First-principles data

formula & case & functional & remark & lower bound of the common logarithm of the ratio of the uptake rate on Mo(110) to that on H-terminated cristobalite SiO₂ at 150 °C & lower bound of the common logarithm of the ratio of the uptake rate on Mo(110) to that on H-terminated cristobalite SiO₂ at 250 °C & lower bound of the common logarithm of the ratio of the uptake rate on Mo(110) to that on H-terminated cristobalite SiO₂ at 350 °C & upper bound on log10 of the ratio of the uptake rate on Mo(110) to that on H-terminated cristobalite at 150 °C & upper bound on log10 of the ratio of the uptake rate on Mo(110) to that on H-terminated cristobalite at 250 °C & upper bound on log10 of the ratio of the uptake rate on Mo(110) to that on H-terminated cristobalite at 350 °C \\
\hline
bare Mo(110) versus α-cristobalite SiO2(101) with 4.9 Si-H per nm² & initial uptake of bis(ethylbenzene)molybdenum with no inhibitor, precursor pressure of 10 Pa & transition-state theory on r2SCAN+rVV10 (no better than guessing on published processes) & this method missed its lab check on sticking probabilities; first steps on ideal surfaces, not a film's selectivity; the limits are for a further step that takes 1 s or no time; this approach missed its lab check on selectivity; uptake on H-terminated cristobalite is rough; uptake on Mo(110) may be too high & 19.5 & 16.6 & 14.5 & 27.2 & 23.7 & 20.6 \\